[SevenNet-0 (machine-learned potential)] ZnIn4Ga5 (space group P1), Ge substituting for Ga (site 2 of 5), 1 in 15: substitution energy E_sub = 0.21 eV
[r2SCAN] L12 TiPd3 (space group #221): near-Fermi-level density of states (DOS, window half-width ≈ 0.4 eV) = 0.816 states/eV per atom
[r2SCAN] In2B2PAs3 (space group Cm), neutral As vacancy (next to 2 B), 32-atom cell: calculated energy separation between the highest filled and lowest empty states = 0.000 eV
[r2SCAN] monoclinic Nb3B4 (space group #12), Na_Nb center (12-fold site), 1/15 substitution: a-axis lattice constant = 4.573 Å, lattice parameter b = 14.07 Å, cell length c = 3.134 Å, average distance from the dopant site to its 12 nearest neighbors = 2.475 Å, relative variation of the volume per atom = 0.306 %
[MEAM (force field)] tetragonal Pt2Ni (space group #139), (1 0 0) surface plane, t_film = 5.4 Å: specific surface energy = 1.54 J/m²
[r2SCAN+rVV10] monoclinic BeP2 (space group #15), Al_P center (site 1 of 5), 1/16 substitution: M_tot per cell = 0.071 Bohr magnetons, max. atomic spin moment m_s = 0.010 Bohr magnetons
[PBEsol] Nb3As2P (space group Imm2): near-Fermi-level density of states (DOS, window half-width ≈ 0.4 eV) = 0.275 states/eV per atom, Hill-averaged shear modulus G_H = 103.4 GPa, Hill Young's modulus E_H = 261.5 GPa, Poisson's ratio (Hill) = 0.265, polycrystalline longitudinal elastic wave velocity v_l = 6.495 km s⁻¹, polycrystalline transverse sound velocity = 3.674 km s⁻¹
[PBEsol] T-YNbO4, Te_Nb center, 25% Te-doped (remark: doubtful: this method may have relaxed the cell to another structure than the given one): max. atomic spin moment m_s = 0.160 Bohr magnetons
[HSE06] tetragonal WPtAu (space group #129), (1 0 0) surface plane, t_film = 9.7 Å: calculated band gap = 0.00 eV
[HSE06@PBE] rock-salt NaCl, (0 0 1) surface plane, t_film = 5.6 Å: E_vac − E_CBM = 1.46 eV; vs measured: NaCl (rock salt, Fm-3m): electron affinity = 0.5 eV (single crystal, from lowering of Na work function at Na colloids in NaCl, photoconductivity versus photoemission threshold)
[OFR2] DyOF (space group R-3m): near-Fermi-level density of states (DOS, window half-width ≈ 0.2 eV) = 2.177 states/eV per atom, spin polarization around the Fermi energy = -100 %, max. atomic spin moment m_s = 4.792 Bohr magnetons
[B1WC] rhombohedral Ga3AlB3N7 (space group #160), O_N center (site 7 of 7), 14.3% O-doped: calculated energy separation between the highest filled and lowest empty states = 0.706 eV, M_tot per cell = 1 Bohr magnetons, max. atomic spin moment m_s = 0.202 Bohr magnetons
[HSE06+D3] triclinic CuC3NH4I (space group #2), atomically thin sheet, 1-layer-thick film: calculated direct band gap = 2.316 eV
[r2SCAN] tetragonal MgZn2O3 (space group #119), H_i[0] center, 30-atom host supercell, chemical potentials taken from the elemental phases: defect formation energy = 1.77 eV
[HISS] orthorhombic Cd4HgSSe4 (space group #44), (1 0 0) surface plane, t_film = 8.6 Å (remark: doubtful: it includes the strain energy of another functional's geometry): specific surface energy = 0.33 J/m²
[PBEsol+D3] CdZn2SeTe2 (space group I-4m2): m_e* = 0.08 m0